1. CuAgAu2 in Pmm2: DFT (r2SCAN) electric field gradient Vzz at Cu 0.64 ×10²¹ V/m², EFG asymmetry parameter η at the Cu site 0.12, magnitude of the Cu quadrupole coupling constant 3.40 MHz, position of the highest-frequency peak in the copper NQR spectrum 1.70 MHz, electric field gradient Vzz at Ag 1.77 ×10²¹ V/m², EFG asymmetry parameter η at the Ag site 0.62